Calculated properties

According to GGA-PBEsol, P substituting for Ge (site 5 of 5) in Sn6CGe5 (P1) (1 in 10) has a substitution energy of 0.08 eV. At the HSE12 level, pyroxene SrCoGe2O6(0 0 1) surface (10.5 Å film) shows an ionization potential of 6.72 eV. According to GGA-PBEsol, a V(Ge)[0] center in HfGe (hafnium germanide) (Fm-3m) (32-atom cell, Ge-rich) has a defect formation energy of 2.62 eV. At the PET-MAD-S 1.6 (machine-learned potential) level, the (11-20) surface plane of BaTiF6 (barium titanium fluoride) (R-3m) (11.1 Å film) shows a surface energy of 0.29 J/m². At the PBEsol+SOC level, Cs2RhF4Cl2 (I4/mmm) shows a net moment of 0.08 μB per atom. According to vdW-DF2, HfAg8 (I4/mmm) (remark: doubtful: it includes the strain energy of another functional's geometry) has an energy of formation of 0.17 eV per atom. At the GGA-PBEsol level, a Pb(Ge) center in V5BGe3 (P6_3/mcm) (8.33% Pb) shows a density of states within about 0.4 eV of the Fermi level of 0.760 states/eV per atom. At the r2SCAN+SOC level, the (1 0 0) surface plane of Ti2RhSi2 (titanium rhodium silicide) (P4/mbm) (6.1 Å film) shows a density of states within about 0.2 eV of the Fermi level of 0.752 states/eV per atom. At the r2SCAN+D3(BJ) level, a neutral S vacancy (next to 1 Hf and 2 V) in Hf2VSnS8 (P2/m) (36-atom cell) shows a net spin moment of the cell of 5 μB and a largest spin moment on one atom of 1.860 μB. At the WC level, L12 Pt3Sn(1 1 1) surface (11.6 Å film) shows a calculated band gap of 0.00 eV. According to r²SCAN, the (1 0 0) surface plane of Pd6CuZn2 intermetallic (Fmmm) (6.0 Å film) has a work function of 4.95 eV. According to HSE, a Nb(Ta)[0] center (next to 6 Nb and 2 Ta) in Ta3Nb13 intermetallic (Amm2) (32-atom cell, Ta-rich) (remark: doubtful: it includes the strain energy of another functional's geometry) has a defect formation energy of -0.01 eV. At the optB88-vdW level, a Ca(i)[0] center in Ca3Mg3In8 intermetallic (C2/m) (28-atom cell) shows a density of states within about 0.4 eV of the Fermi level of 0.401 states/eV per atom. At the DFT-LDA level, a neutral Co-on-Si antisite in CoNi3Si8 (Fmmm) (24-atom cell, from the pure elements) (remark: doubtful: it includes the strain energy of another functional's geometry) shows a defect formation energy of 0.89 eV. At the HSE level, a C(O) center (3-fold site) in GdTaO4 (gadolinium tantalum oxide) (P2/c) (6.25% C) shows a calculated gap between filled and empty levels of 2.487 eV, a net spin moment of the cell of 30 μB and a largest spin moment on one atom of 6.965 μB. At the vdW-DF-cx level, a (110) film of ZrTiPd2 (about 13 Å thick (on the ordered crystal's own axes)) shows a work function of 3.49 eV. At the r²SCAN level, Ca4Ag16Bi3Sb (P-43m) (remark: doubtful) shows a density of states within about 0.4 eV of the Fermi level of 0.336 states/eV per atom. At the r²SCAN level, SrScAgSeTe2 (Cmcm) shows a hole mass (harmonic mean over directions) of 0.322 m_e. At the DFT-LDA level, the (10-10) surface of Fe7GaAl4 (P-3m1) (3.5 Å film) shows a density of states within about 0.2 eV of the Fermi level of 0.937 states/eV per atom, a spin polarisation near the Fermi level of -24.41 % and a largest spin moment on one atom of 2.430 μB. At the HSE level, the (10-10) surface of Li4BaBi2 (R-3m) (7.0 Å film) (remark: doubtful: it includes the strain energy of another functional's geometry) shows a surface energy of 0.69 J/m². At the PET-OMat-S (machine-learned potential) level, Cd substituting for Ga in Sr2Ni9Ga (Cmmm) (1 in 4) shows a substitution energy of 1.20 eV. At the PET-OMAD-S (machine-learned potential) level, Sc2TiNbGe2 (scandium titanium niobium germanide) (P-4m2) shows a shear modulus (Hill average) of 41.92 GPa, a Young's modulus (Hill average) of 109.9 GPa, an elastic constant C11 of 121.2 GPa, an elastic constant C12 of 99.10 GPa, an elastic constant C13 of 59.64 GPa and an elastic constant C33 of 198.8 GPa. At the r²SCAN level, the (1 0 0) surface plane of ZrNiSi (zirconium nickel silicide) (Imm2) (5.9 Å film) shows a surface energy of 2.34 J/m². At the r2SCAN+rVV10 level, the (100) surface of Ti5Si (Cmmm) (7.8 Å film) shows a surface energy of 2.04 J/m². According to r²SCAN, Ti4NbVSi4 (titanium niobium vanadium silicide) (P4/m) (remark: doubtful: two programs disagree under PBEsol) has an extinction coefficient at 589 nm of 2.927. At the GFN1-xTB (tight binding) level, Al4As3Sb (Pm) shows a volume of 22.5 Å³ per atom. At the MS0 level, Bi4As4Se8TeS3 (Pm) (remark: doubtful: it includes the strain energy of another functional's geometry) shows an energy of formation of -0.13 eV per atom. According to GGA-PBEsol, an Al(Si) center (site 3 of 3) in Co2Ni3Si10 (cobalt nickel silicide) (I4/mmm) (5% Al) (remark: doubtful) has a density of states within about 0.4 eV of the Fermi level of 0.214 states/eV per atom. According to r²SCAN, a neutral Y-on-Pt antisite in Y2Pt2Bi (P4/mbm) (30-atom cell, from the pure elements) (remark: doubtful) has a defect formation energy of 2.79 eV. According to HSE, a 2D sheet of NbFeS5 (niobium iron sulfide) (P2_1/m) (1 layer) (remark: doubtful: the cells may be in different spin or electronic states, so their differences needn't come from the stated change) has a work function of 5.15 eV. At the r2SCAN+D3(BJ) level, the (100) surface of CuNb2O6 (P-1) (10.9 Å film) (remark: not the ground state) shows a largest spin moment on one atom of 0.690 μB. At the DFT-LDA level, a neutral H vacancy (site 3 of 4) in ZnN2H4Te (P21) (32-atom cell, from the pure elements) (remark: doubtful: it includes the strain energy of another functional's geometry) shows a defect formation energy of 2.25 eV.